| Crystal | Case | Functional | Greatest force pulling the Br back [eV/Å] | Rise of the Br at the greatest force [Å] | Angle of its flight from the normal (as the Br comes clear) [degrees] | Kinetic energy of its lateral motion (as the Br comes clear) [eV] | Kinetic energy of the slab (as the Br comes clear) [eV] | Largest displacement in the slab (as the Br comes clear) [Å] |
|---|---|---|---|---|---|---|---|---|
| HBr/Ge(100) at a coverage of 4.7 HBr per nm² (starting from the clean p(2×2) buckled-dimer surface) | recoil ejection of Br from the surface, single trajectory, topmost Br bonded to 1 surface Ge atom and given 3.991 eV of kinetic energy along the outward normal, 1.28 nm² supercell, T = 0 K | r2SCAN molecular dynamics | 2.07 | 0.61 | 12 | 0.02 | 0.25 | 1.31 |